1. Sc3Pd4Al4 (Immm): r²SCAN atomic volume 17 Å³/atom
2. Rb5CuO2Te (P4/mmm): r2SCAN+rVV10 5s-projected electron count per Te site in the occupied bands 1.8, centre of gravity of the occupied Te 5s states with respect to the top of the valence band -9.97 eV, 5p-projected electron count per Te site in the occupied bands 5.3, centre of gravity of the occupied Te 5p states with respect to the top of the valence band -1.63 eV
3. BeSn2F6 (C2/c), Sn-119 Moessbauer spectrometry: r2SCAN+rVV10 Sn isomer shift relative to CaSnO3 or SnO2 3.64 mm/s, quadrupole splitting ΔE_Q of Sn 1.90 mm/s, tin electric field gradient (V_zz) -22.9 ×10²¹ V/m², η of the EFG at Sn 0.08
4. Ca2Zn3Al (Fmmm): r²SCAN absorptive part of the interband relative permittivity at 0.5 eV 40, absorptive part of the interband relative permittivity at 0.75 eV 33, absorptive part of the interband relative permittivity at 1 eV 35, absorptive part of the interband relative permittivity at 1.25 eV 31, absorptive part of the interband relative permittivity at 1.5 eV 21, absorptive part of the interband relative permittivity at 2 eV 7.5